the orthorhombic HfGe₂ (110) surface (space group Cmcm, orthorhombic) (3.7 Å slab) was studied in PBEsol, where its electron work function equals 3.47 eV.
Within HISS, Sn-site Ge (Ge_Sn) in antiperovskite Sr₃SnO (1 of 7 replaced) is found to have a theoretical max. energy gap near EF of 0.343 eV and a theoretical gap between the highest occupied and lowest unoccupied levels of 0.343 eV.
Within PBEsol, the tetragonal Nb₂VAu (110) surface (space group P4/mmm, tetragonal) (9.1 Å slab) is found to have a specific surface energy of 2.07 J/m².
the orthorhombic HfAu₅ (010) surface (space group Cmmm, orthorhombic) (18.1 Å slab) was studied in LDA (remark: doubtful: it includes the strain energy of another functional's geometry), where its specific surface energy equals 1.28 J/m².
Cl substituting for Se (next to 1 Nb and 2 Ti) in a sheet of Nb2TiSe6 (1 in 18) was studied in r²SCAN (remark: doubtful), where its substitution energy E_sub equals -1.44 eV.
B-site C (C_B) in rhombohedral Ca₂IrB (space group R3m, rhombohedral) (1 of 13 replaced) was studied in r²SCAN, where its mean density of states in a window of roughly ±0.4 eV centred on EF equals 0.568 states/eV per atom.
Within PBEsol, hexagonal Nb₄InC₂Se (space group P6̄m2, hexagonal) is found to have a mean density of states in a window of roughly ±0.2 eV centred on EF of 0.384 states/eV per atom, a Hill shear modulus of 104.8 GPa, a VRH Young's modulus of 263.8 GPa, an elastic stiffness coefficient c11 of 308.6 GPa, an elastic stiffness coefficient c12 of 82.76 GPa and an elastic stiffness coefficient c13 of 142.1 GPa.
Within HSE06, Sn-site Ga (Ga_Sn) in tetragonal La₆SnBi (space group P4/mmm, tetragonal) (1 of 4 replaced) is found to have a substitution energy E_sub of 1.05 eV.